Simulation summary

With DFT (r2SCAN), we obtain for GeK<sub>2</sub>O<sub>21</sub>S<sub>6</sub> [P-3, trigonal] a minimum S–O interatomic distance of 1.42 Å, a minimum Ge–O interatomic distance of 1.88 Å and a minimum K–O interatomic distance of 2.73 Å. With DFT (r2SCAN), we obtain for BaS<sub>5</sub>Y<sub>2</sub>Zn [I4/mcm, tetragonal] a minimum Zn–S interatomic distance of 2.28 Å, a minimum Y–S interatomic distance of 2.72 Å and a minimum Ba–S interatomic distance of 3.35 Å. Calculations on CeLiSn<sub>2</sub> [Cmcm, orthorhombic] with DFT (r2SCAN) yield a minimum Li–Sn interatomic distance of 2.53 Å and a minimum Ce–Sn interatomic distance of 3.45 Å. With DFT (r2SCAN), we obtain for LaRuZn4 [Pmma] a minimum La–Ru interatomic distance of 2.47 Å, a minimum Ru–Zn interatomic distance of 2.50 Å and a shortest Zn–Zn bond length of 2.65 Å. With DFT (r2SCAN), we obtain for MoSb2O6 [P-1] a minimum Mo–O interatomic distance of 1.75 Å and a minimum Sb–O interatomic distance of 1.99 Å. Calculations on AgCl<sub>4</sub>H<sub>2</sub> [P-1, triclinic] with r2SCAN+rVV10 yield a minimum H–Cl interatomic distance of 1.30 Å and a minimum Ag–Cl interatomic distance of 2.46 Å. With DFT (r2SCAN), we obtain for InGa6Sn [Amm2] a shortest Ga–Ga bond length of 2.63 Å, a minimum Ga–Sn interatomic distance of 2.72 Å and a minimum In–Ga interatomic distance of 2.81 Å. With DFT (r2SCAN), we obtain for Cr<sub>3</sub>Mn<sub>3</sub>S<sub>8</sub> [R-3m, rhombohedral] a minimum Mn–S interatomic distance of 2.37 Å and a minimum Cr–S interatomic distance of 2.41 Å. Calculations on Ag<sub>2</sub>As<sub>2</sub>Cs<sub>3</sub>K [Pm, monoclinic] with r2SCAN+rVV10 yield a minimum Ag–As interatomic distance of 2.53 Å, a minimum K–As interatomic distance of 3.59 Å, a minimum Cs–As interatomic distance of 3.60 Å, a minimum Cs–K interatomic distance of 3.63 Å and a shortest Cs–Cs bond length of 3.73 Å. With r2SCAN+rVV10, we obtain for Cl<sub>2</sub>Se<sub>2</sub>U [C2/m, monoclinic] a shortest Se–Se bond length of 2.34 Å and a minimum U–Cl interatomic distance of 2.71 Å. Calculations on CsGaH<sub>3</sub> [P-1, triclinic] with DFT (r2SCAN) yield a minimum Ga–H interatomic distance of 1.60 Å and a minimum Cs–H interatomic distance of 3.04 Å. With DFT (r2SCAN), we obtain for Pd<sub>2</sub>PtSr<sub>2</sub> [C2/c, monoclinic] a minimum Pd–Pt interatomic distance of 2.69 Å and a minimum Sr–Pd interatomic distance of 3.03 Å. Calculations on B<sub>4</sub>LaRu<sub>4</sub> [P4<sub>2</sub>/n, tetragonal] with DFT (r2SCAN) yield a shortest B–B bond length of 1.80 Å, a minimum Ru–B interatomic distance of 2.13 Å and a minimum La–B interatomic distance of 2.96 Å. Calculations on O<sub>4</sub>PuRa [Pbcm, orthorhombic] with r2SCAN+U yield a minimum Pu–O interatomic distance of 1.86 Å and a minimum Ra–O interatomic distance of 2.79 Å. With DFT (r2SCAN), we obtain for CrFe<sub>2</sub>Pt [P4/mmm, tetragonal] a minimum Cr–Pt interatomic distance of 2.62 Å and a shortest Fe–Fe bond length of 2.62 Å. Calculations on Hf<sub>3</sub>InRu<sub>4</sub> [R-3m, rhombohedral] with DFT (r2SCAN) yield a minimum Hf–Ru interatomic distance of 2.70 Å and a minimum Ru–In interatomic distance of 2.81 Å.